DFT results

Formula & Space group & System & Functional & Result \\
\hline
(110)-oriented TiTaMoIr surface & #216 & 6.6 Å film & PBEsol & D(E) averaged from about 0.2 eV below to about 0.2 eV above E$_F$ 0.912 states/eV per atom \\
NiTi & P21/m & (001) surface, 13.9 Å film & HSE06 & D(E) averaged from about 0.2 eV below to about 0.2 eV above E$_F$ 0.350 states/eV per atom \\
Sn3Ge2C3 & R3m & - & MACE-MPA-0 (machine-learned potential) & average volume per atom 17.7 Å³/atom \\
HfZrCSb & #186 & neutral interstitial C, 32-atom cell, from the pure elements & PBEsol & defect formation enthalpy ΔH$_f$ 2.41 eV \\
ScIr$_2$In & #225 & Sn replacing In, 1 in 8 & HSE06 & substitutional energy 0.21 eV \\
Sc$_3$RuPt$_2$ & - & (10$\bar{1}$0) thin film, about 12 Å thick ({211} on the underlying cubic axes) & HSE06 & calculated band-gap energy 0.00 eV \\
VNiSi & #62 & - & PET-OMat-S (machine-learned potential) & average volume per atom 12.2 Å³/atom \\
(11$\bar{2}$0)-oriented CaLa$_2$P surface & #166 & 4.0 Å film & vdW-DF-C09 & electron work function 1.39 eV \\